With r2SCAN+rVV10, we obtain for wurtzite GaN with 8.33% Be and 8.33% Ti on the cation sublattice (unstressed, one Ga40Be4Ti4N48 SQS, uniform polarity inversion across the flat-layer hexagonal state) a volume per cation at the transition state of 21.80 Å^3, a c/a ratio at the transition state of 1.439 and a theoretical band gap (at the transition state) of 1.87 eV. Calculations on wurtzite AlN with 12.5% Sr and 12.5% Sn on the cation sublattice (unstressed, one Al36Sr6Sn6N48 SQS, +P to −P along the lowest unconstrained path located, 48 f.u. switched) with r2SCAN+rVV10 yield a volume per cation at the transition state of 24.44 Å^3, a c/a ratio at the transition state of 1.626 and a theoretical band gap (at the transition state) of 1.26 eV. Calculations on ZrO2 (polar orthorhombic Pca2₁) doped with Sr on 6.25% of the cation sublattice and charge-balanced by vacancies on 3.12% of O sites (epitaxial constraint: polar phase (111), biaxial strain +2%, orientation of lowest energy for this phase, 1 SQS, Zr30Sr2O62) with r2SCAN+rVV10 (remark: the best-oriented polar phase is strongly distorted) yield a cell volume normalized per cation site of 34.92 Å^3 and a σ∥ (mean in-plane stress, tensile positive) of 3.1 GPa. With r2SCAN+rVV10, we obtain for layered hexagonal phase of GaN containing beryllium at 12.5% and titanium at 12.5% of the cation sites, constrained to stay flat (zero stress, one Ga36Be6Ti6N48 special quasirandom structure (SQS)) a cell volume normalized per cation site of 21.55 Å^3 and a c/a ratio of 1.433. Calculations on wurtzite GaN with Ca on 16.7% of the cation sites and Hf on 16.7% of the cation sites ((0001) film at 0% biaxial strain, one quasi-random Ga32Ca8Hf8N48 cell, uniform polarization reversal through the layered hexagonal structure) with r2SCAN+rVV10 yield a volume per cation at the transition state of 24.30 Å^3, a c/a ratio at the transition state of 1.496 and a theoretical band gap (at the transition state) of 1.87 eV. With r2SCAN+rVV10, we obtain for wurtzite GaN with Mg on 16.7% of the cation sites and Hf on 16.7% of the cation sites ((0001) film at 0% biaxial strain, one quasi-random Ga32Mg8Hf8N48 cell, uniform polarization reversal through the layered hexagonal structure) a volume per cation at the transition state of 22.68 Å^3, a c/a ratio at the transition state of 1.487 and a theoretical band gap (at the transition state) of 1.98 eV. With r2SCAN+rVV10, we obtain for La- and Ta-codoped o-HfO2 (Pca2₁), La at 6.25% and Ta at 6.25% of the cation sublattice (epitaxial constraint: polar phase (001), biaxial strain +2%, orientation of lowest energy for this phase, 1 SQS, Hf28La2Ta2O64) a cell volume normalized per cation site of 34.55 Å^3 and a σ∥ (mean in-plane stress, tensile positive) of 6.0 GPa. With r2SCAN+rVV10, we obtain for ZrO2 (polar orthorhombic Pca2₁) doped with Lu on 6.25% of the cation sublattice and charge-balanced by vacancies on 1.56% of O sites ((111)-oriented film at -2% epitaxial strain, biaxial, one Zr30Lu2O63 special quasirandom structure, uniform switching through the Pbcm phase, oxygen ions passing through the cation planes) a volume per cation at the transition state of 32.77 Å^3 and a theoretical band gap (at the transition state) of 3.42 eV. Calculations on wurtzite AlN with Y on 16.7% of the cation sites, with the dopants filling whole columns along c (stress-free, Al40Y8N48 cell, uniform polarization reversal through the layered hexagonal structure) with r2SCAN+rVV10 yield a volume per cation at the transition state of 21.97 Å^3, a c/a ratio at the transition state of 1.317 and a theoretical band gap (at the transition state) of 2.01 eV. Calculations on HfO2 (polar orthorhombic Pca2₁) doped with Sc on 6.25% of the cation sublattice and charge-balanced by vacancies on 1.56% of O sites ((111) film, equibiaxial strain -1%, one SQS realization (Hf30Sc2O63), lowest unconstrained path found for polarization switching in 32 f.u.) with r2SCAN+rVV10 yield a volume per cation at the transition state of 33.34 Å^3 and a theoretical band gap (at the transition state) of 4.20 eV. With r2SCAN+rVV10, we obtain for wurtzite AlN with 8.33% Sr and 8.33% Si on the cation sublattice (unstressed, one Al40Sr4Si4N48 SQS, +P to −P along the lowest unconstrained path located, 48 f.u. switched) a volume per cation at the transition state of 22.19 Å^3, a c/a ratio at the transition state of 1.616 and a theoretical band gap (at the transition state) of 2.78 eV. With r2SCAN+rVV10, we obtain for polar orthorhombic (Pca21) ZrO2 with Y on 12.5% of the cation sites and W on 6.25% of the cation sites (stress-free, one quasi-random Zr26Y4W2O64 cell, uniform polarization reversal with oxygen crossing the cation planes, through Pbcm) a volume per cation at the transition state of 33.54 Å^3 and a theoretical band gap (at the transition state) of 2.39 eV. Calculations on rs-Al0.67Sc0.33N with 4.17 cation% Mg and 4.17 cation% Ti (zero stress, one Al28Sc16Ti2Mg2N48 special quasirandom structure (SQS)) with r2SCAN+rVV10 yield a cell volume normalized per cation site of 18.94 Å^3. With r2SCAN+rVV10, we obtain for Ti-alloyed polar Pca2₁ Hf0.25Zr0.75O2 with Ti on 3.12% of cation sites (stress-free, single Zr24Hf7TiO64 special quasirandom structure, collective polarization reversal through the nonpolar tetragonal intermediate) a volume per cation at the transition state of 33.69 Å^3 and a theoretical band gap (at the transition state) of 3.70 eV. With r2SCAN+rVV10, we obtain for Sc- and Mo-codoped o-ZrO2 (Pca2₁), Sc at 12.5% and Mo at 6.25% of the cation sublattice (stress-free, single Zr26Sc4Mo2O64 special quasirandom structure, collective polarization reversal through the nonpolar tetragonal intermediate) a volume per cation at the transition state of 33.96 Å^3 and a theoretical band gap (at the transition state) of 2.32 eV. Calculations on Hf0.5Zr0.5O2 (polar orthorhombic Pca2₁) doped with Gd on 6.25% of the cation sublattice and charge-balanced by vacancies on 1.56% of O sites (epitaxial constraint: polar phase (001), biaxial strain +2%, orientation of lowest energy for this phase, 1 SQS, Hf15Zr15Gd2O63) with r2SCAN+rVV10 yield a cell volume normalized per cation site of 34.66 Å^3 and a σ∥ (mean in-plane stress, tensile positive) of 5.7 GPa. Calculations on gallium-doped wurtzite Zn0.67Mg0.33O (4.17% of the cation sites) with 2.08% compensating cation vacancies (unstressed, one Zn29Mg16Ga2O48 SQS, +P to −P along the lowest unconstrained path located, 48 f.u. switched) with r2SCAN+rVV10 yield a volume per cation at the transition state of 22.51 Å^3, a c/a ratio at the transition state of 1.350 and a theoretical band gap (at the transition state) of 2.00 eV. Calculations on wurtzite GaN with 16.7% Be and 16.7% Ge on the cation sublattice (unstressed, one Ga32Be8Ge8N48 SQS, +P to −P along the lowest unconstrained path located, 48 f.u. switched) with r2SCAN+rVV10 yield a volume per cation at the transition state of 21.82 Å^3, a c/a ratio at the transition state of 1.654 and a theoretical band gap (at the transition state) of 2.24 eV. With r2SCAN+rVV10, we obtain for non-polar orthorhombic (Pbcn) HfO2 with N on 3.12% of the anion sites and F on 3.12% of the anion sites (stress-free, Hf32O60N2F2 cell) a cell volume normalized per cation site of 36.44 Å^3. With r2SCAN+rVV10, we obtain for polar orthorhombic ZrO2 (No. 29) with 3.12% of the anions replaced by N and 1.56% of the O sites vacant to balance charge ((111) film, -2% biaxial, Zr32O61N2 cell, uniform reversal (polar and spacer layers interchange)) a volume per cation at the transition state of 33.59 Å^3 and a theoretical band gap (at the transition state) of 3.28 eV. With r2SCAN+rVV10, we obtain for wurtzite ZnO with Li on 8.33% of the cation sites and Y on 8.33% of the cation sites (stress-free, one quasi-random Zn40Li4Y4O48 cell) a cell volume normalized per cation site of 23.97 Å^3, a c/a ratio of 1.567 and a mean u parameter of 0.3904. With r2SCAN+rVV10, we obtain for polar orthorhombic (Pca21) HfO2 with S on 3.12% of the anion sites (mechanically free, Hf32O62S2 cell, lowest of the unconstrained pathways found for reversing the polarization of 32 formula units) (remark: the saddle is unconfirmed) a volume per cation at the transition state of 33.70 Å^3 and a theoretical band gap (at the transition state) of 3.44 eV. With r2SCAN+rVV10, we obtain for layered hexagonal (held flat) AlN with Mg on 8.33% of the cation sites and Zr on 8.33% of the cation sites (clamped to the wurtzite phase's (0001) plane at 0% biaxial strain, one quasi-random Al40Mg4Zr4N48 cell) a cell volume normalized per cation site of 19.59 Å^3, a c/a ratio of 1.415 and a σ∥ (mean in-plane stress, tensile positive) of -28.5 GPa. Calculations on tetragonal HfO2:La,V (P42/nmc, 6.25% La and 6.25% V relative to all cations) (zero stress, one Hf28La2V2O64 special quasirandom structure (SQS)) with r2SCAN+rVV10 (remark: the tetragonal cell is distorted, and is tetragonal only on average) yield a cell volume normalized per cation site of 33.75 Å^3.